Simulation summary

| Crystal | Symmetry | System | Method | Remark | Surface energy γ [J/m^2] |
|---|---|---|---|---|---|
| trigonal MgAl₂Ge₂ | No. 164 | (202̄1) facet | DFT (r2SCAN) | - | 0.8 |
| monoclinic BaBiBS₄ | No. 12 | (001) facet | r2SCAN+rVV10 | - | 0.3 |
| orthorhombic ZrOsAl | No. 38 | (111) facet | DFT (r2SCAN) | - | 2.2 |
| triclinic IrSi₂₉N₄₀ | No. 1 | (100) facet | DFT (r2SCAN) | - | 2.4 |
| orthorhombic ZrVFe | No. 38 | (113) facet | DFT (r2SCAN) | - | 2.4 |
| cubic GaZr₃N₄ | No. 221 | (110) facet | r2SCAN+rVV10 | - | 1.2 |
| monoclinic Cu₂HgSiTe₃S | No. 8 | (001) facet | r2SCAN+rVV10 | - | 0.4 |
| half-Heusler ScNiSb | - | (331) facet, treated as non-magnetic | DFT (r2SCAN) | may be polar | 1.7 |
| monoclinic Gd₅Si₂BO₁₃ | No. 6 | (111̄) facet | DFT (r2SCAN) | - | 1.4 |
| hexagonal SmMgPt | No. 189 | (112̄0) facet | DFT (r2SCAN) | - | 1.1 |
| orthorhombic HfTi₂O₆ | No. 60 | (110) facet, alternative termination | r2SCAN+rVV10 | - | 1.6 |
| Ca3Pt8Hg | R3m | (10-14) surface | r2SCAN+rVV10 | - | 1.7 |